Calculated properties

CaTiMo(PO4)3 (R3c) by r2SCAN+U → nearest-neighbour bond length d(P–O) 1.50 Å, nearest-neighbour bond length d(Ti–O) 1.90 Å, nearest-neighbour bond length d(Mo–O) 2.04 Å, nearest-neighbour bond length d(Ca–O) 2.37 Å
CsHSO₄ (caesium hydrogen sulfate) (P2₁/c) by DFT-r2SCAN → elastic constant C$_{44}$ 13.3 GPa, elastic constant C$_{55}$ 8.2 GPa, elastic constant C$_{66}$ 4.7 GPa, elastic constant C$_{15}$ -0.3 GPa, elastic constant C$_{25}$ 0.8 GPa, elastic constant C$_{35}$ 1.7 GPa
Cs$_{3}$Tm$_{3}$NpS$_{8}$ (R$\bar{3}$m) by r2SCAN+rVV10 → total magnetization excluding 4f moments 0.00 μB per formula unit
Pt$_{2}$Zn$_{3}$Al (Fd$\bar{3}$m) by DFT-r2SCAN → formation energy per atom -0.61 eV/atom
HfSnS4 (P2/m) by r2SCAN+rVV10 shifted to the HSE06 gap → n$_{∞}$ 2.76, high-frequency dielectric constant ε$_{∞}$ 7.61, refractive index at 589 nm 3.24, long-wavelength birefringence 0.380, birefringence at 589 nm 0.992, energy at which direct absorption first reaches 1 per micrometre 1.87 eV
Y$_{7}$Rh$_{2}$Se$_{2}$ (Imm2) by DFT-r2SCAN → formation energy per atom -1.10 eV/atom
Sc$_{2}$Co$_{3}$Zn (P6$_{3}$/mmc) by r2SCAN + SOC → spin magnetization 0.49 T
TaZn2 (Fd-3m) by DFT-r2SCAN → formation energy per atom -0.16 eV/atom
Sr$_{2}$Pt$_{3}$AuAl$_{4}$ (P$\bar{4}$m2) by DFT-r2SCAN → real part ε$_{1}$ of the complex permittivity for 633 nm light -14, Im(ε) at 633 nm 13
C$_{6}$H$_{5}$AlO$_{6}$P$_{2}$ (P2$_{1}$/c) by r2SCAN+rVV10 → effective mass of holes at 13° to the a-axis 4.5 m0, hole effective mass at 13 degrees from the direction perpendicular to the ab plane 9.2 m0, hole effective mass along [010] 27 m0
W3FeB3 (Cmcm) by DFT-r2SCAN → elastic constant C$_{44}$ 198 GPa, elastic constant C$_{55}$ 254 GPa, elastic constant C$_{66}$ 258 GPa
C$_{13}$H$_{23}$N$_{3}$O$_{3}$ (P1) by r2SCAN + SOC → hole-band spin splitting 2 meV, spin-orbit-induced spin splitting in the conduction band 0.00 meV
ordered Hg$_{0.5}$Cd$_{0.5}$S (I$\bar{4}$2d) by r2SCAN+rVV10 → Pugh's ratio B/G 4.29, longitudinal speed of sound 3.64 km/s, v$_{t}$ 1.53 km/s, mean acoustic wave velocity 1.73 km/s, Debye temp. 176 K, minimum lattice thermal conductivity 0.43 W/(m K)
CrMn2Ru5 (Cm) by DFT-r2SCAN → incompressibility 207 GPa
CuPO$_{3}$F·2H$_{2}$O (P2$_{1}$/c) by r2SCAN+rVV10 shifted to the HSE06 gap → n$_{∞}$ 1.54, high-frequency dielectric constant ε$_{∞}$ 2.38, refractive index at 589 nm 1.56, long-wavelength birefringence 0.071, birefringence at 589 nm 0.081, V-number 43
AgMoTeO$_{6}$ (P$\bar{3}$1c) by DFT-r2SCAN → nearest-neighbour bond length d(Te–O) 1.95 Å, nearest-neighbour bond length d(Mo–O) 1.97 Å, nearest-neighbour bond length d(Ag–O) 2.50 Å